First-principles data

Sc2TiN3 [P-3m1, No. 164] by r²SCAN => B0 240 GPa